First-principles data

Crystal	Symmetry	System	Method	Result
Al2GaP3	I-4m2	ε_[001] = -0.8%, uniaxial	DFT-PBEsol	average strain perpendicular to the loading direction 0.268 %
cubic barium fluoride	Fm-3m	P = 10 GPa	DFT-PBE	me* 0.47 mₑ